Calculated properties

C14H8Mn2MoN12 [P-1] by r2SCAN + SOC → magnetic anisotropy energy density 0.030 MJ/m³, magnetocrystalline anisotropy energy 0.044 meV per magnetic atom
osmium oxide pentafluoride [Pnma] by r2SCAN+rVV10 → Vzz(Os) -3.96 ×10²¹ V/m², EFG asymmetry (Os) 0.07, modulus of the osmium nuclear quadrupole coupling e²Qq/h 82.3 MHz, highest nuclear quadrupole resonance frequency of osmium 41.2 MHz
CIrRh2Y [P4/mmm], Mössbauer hyperfine parameters of 193Ir by r2SCAN → quadrupole splitting (QS) at the Ir site -1.87 mm/s, Vzz(Ir) -12.2 ×10²¹ V/m², EFG asymmetry (Ir) 0.00
Ca2SnIrO6 [P21/c] by r2SCAN → size of the spin moment per iridium atom with spin-orbit interaction included 0.13 μB